DFT results

| Formula | Space group | Method | Formation energy per atom [eV atom⁻¹] |
|---|---|---|---|
| trigonal Au2RuMoO6 | #143 | DFT-r2SCAN | -1.15 |
| tetragonal FeRhGa2 | #139 | DFT-r2SCAN | -0.35 |